- RhCo [Pmmn], (100) surface, 6.5 Å film: optB88-vdW magnetic moment 1.1 μB/atom
- MoFe2B4 [Immm], (001) surface, 18.8 Å film: r2SCAN meta-GGA magnetic moment 0.4 μB/atom
- full-Heusler AlFeCo2: DFT (PBE) magnetic moment 1.2 μB/atom [lab value: saturation moment per atom 1.32 μB (low temperature compared to Tc, SQUID magnetometry)]
- orthorhombic CuSO4 (copper sulphate) [Cmcm, no. 63]: DFT (PBEsol) magnetic moment 0.2 μB/atom
- tetragonal GaMnNi2(100) surface [I4/mmm, no. 139], t_film = 3.8 Å: DFT (PBE) magnetic moment 1.1 μB/atom
- Cu2Sb-type MnAlGe [P4/nmm], (001) surface, 11.7 Å film: PW91 magnetic moment 0.7 μB/atom
- FeNi, slab cut parallel to the (110) plane, slab thickness ca. 9 Å, Miller indices {100} in the underlying cubic lattice, Mn substitution at the outermost Fe positions: DFT (PBEsol) magnetic moment 1.9 μB/atom
- orthorhombic VOTe [Cmmm, no. 65]: DFT (PBE) magnetic moment 0.5 μB/atom
- orthorhombic CoMnSi(001) surface [Pnma, no. 62], t_film = 6.8 Å: DFT (PBE) magnetic moment 1.3 μB/atom
- tetragonal PdCoFe(100) surface [I4mm, no. 107], t_film = 4.3 Å: DFT (PBEsol) magnetic moment 1.8 μB/atom
- orthorhombic HfTiCrN3(010) surface [Imm2, no. 44], t_film = 6.5 Å: optB88-vdW magnetic moment 0.4 μB/atom
- Al2NiCo, slab cut parallel to the (110) plane, approx. thickness 10 Å, Cu instead of the outermost Al: DFT (PBEsol) magnetic moment 0.1 μB/atom
- trigonal NiPdCo(11-20) surface [P3m1, no. 156], t_film = 6.5 Å: DFT (PBEsol) magnetic moment 1.0 μB/atom
- cubic MoIn7 [Im-3m, no. 229]: DFT (PBE) (remark: not the ground state) magnetic moment 0.2 μB/atom
- monoclinic NiPt5V2Si8 [Pm, no. 6]: DFT-LDA magnetic moment 0.0 μB/atom
- Nb2C (niobium hemicarbide), slab cut parallel to the (10-10) plane, approx. thickness 8 Å, V instead of the outermost Nb: DFT (PBE) magnetic moment 0.4 μB/atom